First-principles data

4H-silicon carbide, Ga replacing Si next to O in an interstitial position, 4H polytype, charge 0, spin 1/2, on the quasi-cubic site of Si, about Cs symmetry, nucleus: Si with 1 O at 1.65 Å and 3 C at 1.84 to 1.85 Å, 2.63 Å from the atom with the most spin by HSE06 (remark: the isotropic part lacks core polarization) => principal ²⁹Si hyperfine value (smallest in size) -52.4 MHz, principal ²⁹Si hyperfine value (middle in size) -52.5 MHz, principal ²⁹Si hyperfine value (largest in size) -64.7 MHz
silicon, substitutional Bi, charge 0, spin 1/2, about Td symmetry, nucleus: Si with 3 Si at 2.33 Å and 1 Bi at 2.63 Å, with the most spin, mean of 4 alike by HSE06 (remark: the cell is far too small for this state; the isotropic part lacks core polarization) => principal ²⁹Si hyperfine value (smallest in size) 1.09 MHz, principal ²⁹Si hyperfine value (middle in size) 1.09 MHz, principal ²⁹Si hyperfine value (largest in size) -14.6 MHz
zinc-blende Si0.5Ge0.5, Sn replacing Ge next to H in an interstitial position, an ordered alloy, charge 0, spin 1/2, about C3v symmetry, nucleus: Si with 1 H at 1.56 Å, 3 Ge at 2.39 Å and 1 Sn at 2.85 Å, 2.85 Å from the atom with the most spin by HSE06 (remark: this charge is never the stable one; sensitive to the k-mesh; the isotropic part lacks core polarization) => principal ²⁹Si hyperfine value (smallest in size) 1.58 MHz, principal ²⁹Si hyperfine value (middle in size) 1.58 MHz, principal ²⁹Si hyperfine value (largest in size) 5.57 MHz
hafnon (hafnium silicate), Si-on-Hf antisite defect next to Ti replacing Hf, charge -1, spin 1/2, about Cs symmetry, nucleus: Si with 4 O at 1.62 to 1.63 Å, 3.41 Å from the atom with the most spin by HSE06 (remark: the isotropic part lacks core polarization) => principal ²⁹Si hyperfine value (smallest in size) -5.38 MHz, principal ²⁹Si hyperfine value (middle in size) -5.46 MHz, principal ²⁹Si hyperfine value (largest in size) -7.62 MHz